Computed values

Task: estimate the r2SCAN+rVV10 result for a surface Mo atom (bonded to 10 Mo, and to 2 Si of the adsorbate; 0.1 Å above the adsorbate-free surface's top heavy atom) beside intact adsorbed Si2H6 on bare Mo(110) slab (coverage 0.89 per nm²) (remark: partly dissociated, with a bond stretched by over 18%; at best metastable, as a reacted form is lower).
Answer: Mo-Mo bond length (min) 2.70 Å, largest bonded Mo–Mo distance 3.18 Å, distance from Mo to the nearest Si atom of the adsorbate 2.51 Å and longest Mo–Si(ads) bond length 2.56 Å